Computed values

Compound  Space group  Functional  Result
orthorhombic Mg2CdPd3Zn2  No. 71  HSE06  density of states within about 0.4 eV of the Fermi energy 0.220 states/eV per atom; maximum phonon frequency at Γ (simulation cell) 261.8 1/cm; ΔH_mix relative to Mg3Pd3Zn2 (Immm) and Cd3Pd3Zn2 (Immm) -17.75 meV atom⁻¹
Rh2Co4AlGa5  I4/mmm  PBEsol+SOC  density of states within about 0.4 eV of the Fermi energy 0.480 states/eV per atom; max. atomic spin moment ms 0.234 μB; magnitude of the largest atomic orbital magnetic moment 0.013 μB